According to r2SCAN+U, Ac2ZnMnO6 in #12 has an electron effective mass along [010] of 0.88 m0, a me* (4° from [001]) of 0.89 m0 and a conduction-band effective mass 4° off the bc-plane normal of 0.91 m0. According to DFT-r2SCAN, K2Ni3Se4 in Fddd has a B/G of 2.37, a longitudinal sound velocity of 3.03 km/s, a transverse speed of sound of 1.57 km/s, a Debye sound velocity vD of 1.76 km/s, a Debye temperature (ΘD) of 183 K and a theoretical minimum κL of 0.42 W/m-K.